With dielectric-dependent range-separated hybrid r2SCAN, we obtain for substitutional Zr on the W site next to S vacancy in freestanding 2H-WS2 monolayer a favored charge state with the Fermi energy at the gap centre of -1 e, a highest thermodynamically stable charge state of 1 e and a lowest thermodynamically stable charge state of -2 e.

With r2SCAN+rVV10, we obtain for S-site H in free-standing 2H-MoS2 single layer a favored charge state with the Fermi energy at the gap centre of 0.00 e.

With rev-vdW-DF2, we obtain for Se-site C in free-standing 2H-WSe2 single layer a favored charge state with the Fermi energy at the gap centre of 0.00 e.

Calculations on Se-site Sn in free-standing 2H-MoSe2 single layer with r2SCAN+rVV10 yield a favored charge state with the Fermi energy at the gap centre of 0.00 e.